Computed values

formula; symmetry; method; mean distance from Cs to its 15 nearest neighbours [Å]; mean distance from K to its 15 nearest neighbours [Å]
Cs2KRbAu2P2; Pm; r2SCAN; 3.859; 3.871